- Li$_{2}$RhAl [F-43m], +1.2% uniaxial strain along [110]: SCAN DOS within ~0.2 eV of E$_{F}$ 0.314 states/eV per atom, mean magnitude of the group velocity on the Fermi surface 8.164 10⁵ m/s
- B2 ScRu [Pm-3m]: PBEsol DOS within ~0.2 eV of E$_{F}$ 0.943 states/eV per atom, mean magnitude of the group velocity on the Fermi surface 5.135 10⁵ m/s